First-principles data

| Crystal | Space group | Method | Calculated band gap [eV] |
|---|---|---|---|
| Cs<sub>3</sub>In<sub>2</sub>Br<sub>7</sub> | I4/mmm | HSE | 0.0 |
| ZrTi<sub>2</sub>InC | P4/mmm | r²SCAN | 0.0 |